monoclinic ZrO2 (space group P21/c), Nb on Zr's site next to a vacancy of O, charge -2, spin 1/2, on the O site with 4 Zr at a mean 2.21 Å, about C1 symmetry, nucleus: Zr with 7 O at 2.05 to 2.28 Å, 3.47 Å from the atom with the most spin
functional: HSE06
remark: hardly checked against measurements for such a metal; the isotropic part lacks core polarization
Zr-91 spin-dipolar hyperfine constant A_dip (A∥ = A_iso + 2A_dip): 0.50 MHz